Simulation summary

Formula; System; Theory; Remark; Result
glassy La2Si2O7; one triplet O2 molecule, at one cell's bottleneck, in a ring of 4 La and 4 O atoms, centred 1.38 Å from the nearest atom of the undisturbed glass, closest contact O to O 2.40 Å; r2SCAN on r2SCAN+rVV10 geometries; "not checked against measurements; a learned potential made the glass; bonds of the glass change; the search can miss sites where the gas takes an electron or reacts"; "energy barrier for permeation from the gas phase to the highest saddle point on the most favourable path through the glass 1.97 eV; diffusion barrier (highest point on the lowest-barrier path through the glass, relative to the lowest-energy site) 1.20 eV"
glassy MgAl2O4; one triplet O2 molecule; rev-vdW-DF2 on r2SCAN+rVV10 geometries; "not checked against measurements; a learned potential made the glass; the search can miss sites where the gas takes an electron or reacts; for the intact gas, which may also react with the glass; in some cells the gas is partly an ion, which semilocal DFT favours, or some of the gas's spin passes to the glass, or one of the path's saddles is unconfirmed, so the barrier may be too low, or a lower path may be missing, or what the saddle joins is unconfirmed, or another electronic state may be lower, or the top is approximate, as no saddle converged, or the gas reacts beyond the saddle, or the barrier is only a lower bound for its path"; "energy barrier for permeation from the gas phase to the highest saddle point on the most favourable path through the glass, median across 5 simulation cells 3.26 eV; diffusion energy barrier ΔE_diff (top of the easiest pathway through the glass, with the lowest-energy site as zero), median value for 5 cells 2.52 eV"